FSn3Sr5 (space group I4/mcm, no. 140) was studied in r²SCAN, where its DOS(E_F) (with SOC) equals 0.46 per eV per atom.
CuIrNbRh (space group F-43m, no. 216) was studied in r²SCAN, where its DOS(E_F) (with SOC) equals 0.19 per eV per atom and its binding energy per atom relative to free atoms (SOC included) equals 5.87 eV atom⁻¹.
FeGaIrTa (space group F-43m, no. 216) was studied in r²SCAN, where its DOS(E_F) (with SOC) equals 0.30 per eV per atom.
AuBa2Se (space group Cmcm, no. 63) was studied in r2SCAN+rVV10, where its DOS(E_F) (with SOC) equals 0.54 per eV per atom.
Ir2PtZr (space group P4/mmm, no. 123) was studied in r²SCAN, where its DOS(E_F) (with SOC) equals 0.42 per eV per atom and its binding energy per atom relative to free atoms (SOC included) equals 6.76 eV atom⁻¹.
Bi3CaO7 (space group Pnma, no. 62) was studied in r²SCAN, where its DOS(E_F) (with SOC) equals 0.27 per eV per atom.
Within r²SCAN, Ag3AuBa4 (space group Pmm2, no. 25) is found to have a DOS(E_F) (with SOC) of 0.76 per eV per atom.
Cu7Pt5 (space group P2, no. 3) was studied in r²SCAN, where its DOS(E_F) (with SOC) equals 0.42 per eV per atom and its binding energy per atom relative to free atoms (SOC included) equals 4.56 eV atom⁻¹.
Ag3Au5 (space group P-1, no. 2) was studied in r²SCAN, where its DOS(E_F) (with SOC) equals 0.27 per eV per atom.
Within r²SCAN, Hf2PSn (space group R3m, no. 160) is found to have a DOS(E_F) (with SOC) of 0.32 per eV per atom.
Within r²SCAN, C2SSbV4 (space group P-6m2, no. 187) is found to have a DOS(E_F) (with SOC) of 0.60 per eV per atom.
Within r²SCAN, P4SbY6 (space group Cmcm, no. 63) is found to have a DOS(E_F) (with SOC) of 0.36 per eV per atom.
Within r²SCAN, AuHfPdSc (space group F-43m, no. 216) is found to have a DOS(E_F) (with SOC) of 0.75 per eV per atom.
Within r²SCAN, MnRuTaTi (space group F-43m, no. 216) is found to have a DOS(E_F) (with SOC) of 0.24 per eV per atom and a binding energy per atom relative to free atoms (SOC included) of 5.81 eV atom⁻¹.
AuScSi (space group P-6m2, no. 187) was studied in r²SCAN, where its DOS(E_F) (with SOC) equals 0.15 per eV per atom.
Within r²SCAN, RhAu6Zn12 (space group R-3m) is found to have a DOS(E_F) (with SOC) of 0.19 per eV per atom.
MgRh3Ir2 (space group C2/m) was studied in r²SCAN, where its DOS(E_F) (with SOC) equals 0.94 per eV per atom and its binding energy per atom relative to free atoms (SOC included) equals 5.20 eV atom⁻¹.
Within r²SCAN, HfSbSc (space group I4/mmm, no. 139) is found to have a DOS(E_F) (with SOC) of 0.92 per eV per atom.
Within r²SCAN, Mg2Pt3In (space group Cmmm) is found to have a DOS(E_F) (with SOC) of 0.20 per eV per atom.
Au2In3Y3 (space group P-62m, no. 189) was studied in r²SCAN, where its DOS(E_F) (with SOC) equals 0.45 per eV per atom.
Pd2PtSb (space group P4/mmm) was studied in r²SCAN, where its DOS(E_F) (with SOC) equals 0.78 per eV per atom.
Within r²SCAN, IrTi3Zr2 (space group R-3m, no. 166) is found to have a DOS(E_F) (with SOC) of 1.05 per eV per atom and a binding energy per atom relative to free atoms (SOC included) of 5.73 eV atom⁻¹.
ZrAl3-type Pd3Tl was studied in r²SCAN, where its DOS(E_F) (with SOC) equals 0.20 per eV per atom.
Within r²SCAN, Co3Ni6Pt (space group P21/m) is found to have a DOS(E_F) (with SOC) of 1.04 per eV per atom and a binding energy per atom relative to free atoms (SOC included) of 4.64 eV atom⁻¹.